Computed values

| Compound | Symmetry | System | Method | Remark | Equilibrium E_a for Hf-vacancy-assisted diffusion from the ground-state site, Hf-rich [eV] | Equilibrium E_a for Hf-vacancy-assisted diffusion from the ground-state site, B-rich [eV] |
|---|---|---|---|---|---|---|
| HfB2 | P6/mmm | dissolved Ta, rich limits set by the pure elements or spontaneous vacancies, ignoring other compounds | PBEsol on r2SCAN geometries | the same calculation in r2SCAN missed its lab check; may not be converged with the cell's size; this route is in doubt | 12.22 | 8.98 |